First-principles data

Σ5 (310)[001] symmetric tilt CSL boundary in L1₂ Al3Sc with Al substituted by W, solute concentration at the boundary of 1 atom/1.06 nm² | DFT-PBEsol (remark: not checked against measurements) | energy change on moving the solute from a substitutional site in bulk Al3Sc to the most stable segregation site -1.41 eV